Calculated properties

RuO2 in P42/mnm, (100) surface, 6.7 Å film by PBEsol → computed band gap 0.00 eV; vs observed: bulk RuO2 (rutile, P42/mnm): band gap 0 eV (metallic, no gap)
MnNbP₂(101̄0) surface in P3̄m1, t_film = 8.5 Å by PBEsol → surface energy 1.79 J/m2
YScIn₂N₄ in Pmm2 by PBE (remark: doubtful) → hole mass (harmonic mean over directions) 0.690 m_e
In₂GeSiO₇ in Cm, germanium-site tin, 1 out of 4 by LDA → computed widest gap near the Fermi level 2.195 eV, computed gap between filled and empty levels 2.195 eV
NiCuSb₂(101̄0) surface in P3̄m1, t_film = 3.5 Å by AM05 → density of states within about 0.2 eV of the Fermi level 0.529 states/eV per atom
Bi2Sb4Te5Se4, sheet by PBEsol → formation energy -0.18 eV/atom
ordered WSe₀.₅Te₁.₅ in P3m1 by PBE0@PBE → computed widest gap near the Fermi level 1.859 eV, computed gap between filled and empty levels 1.859 eV
SeS₂ in C2 by rev-vdW-DF2 → volume 24.0 Å³/atom
Pt2Si in I4/mmm, Zn substituting for Si, 1 in 8 by PBEsol → lattice constant a 4.018 Å, lattice constant c 5.682 Å, mean distance from the doped site to its 8 nearest neighbours 2.513 Å, change in volume per atom -0.067 %
ScCu₂InO₄(010) surface in C2/m, t_film = 4.9 Å by PBEsol → surface energy 1.09 J/m2
Ta₃Ge₂Si₄(001) surface in C2, t_film = 20.0 Å by r2SCAN+rVV10 → work function 4.42 eV
Ba₂GeSe₂S₂ in P2₁/m by RPBE → computed band gap 1.96 eV
In₄Al₂As₃N₃ in Cm by PBE → mean distance from N to its 2 nearest neighbours 2.016 Å, mean distance from As to its 2 nearest neighbours 2.506 Å
Hf₂GeSiO₈ in C2, neutral oxygen-site vacancy (next to 1 Ge), cell size N_atoms = 24 by HSE06@PBE → computed widest gap near the Fermi level 4.486 eV, computed gap between filled and empty levels 4.486 eV
ordered Mg₀.₄Zn₀.₆Te(010) surface in R3m, t_film = 8.7 Å by r2SCAN+D4 → ionization energy 5.76 eV
sinoite (Si₂N₂O), (010) facet, t_film = 8.3 Å by LDA → electron affinity 3.99 eV